Calculated properties

Q: What does r2SCAN meta-GGA give for BIn$_{2}$Ir$_{4}$Mg$_{2}$ (I4/mmm, tetragonal)?
A: The density of electronic states at ε$_{F}$ is 0.25 per eV per atom.

Task: estimate the r2SCAN meta-GGA result for Nb$_{2}$SbZr (Cmcm, orthorhombic).
Answer: density of electronic states at ε$_{F}$ 0.55 per eV per atom